Simulation summary

## cubic MnFe$_5$(100) slab (space group #216)
r2SCAN meta-GGA results
E$_{surf}$: 2.28 J/m2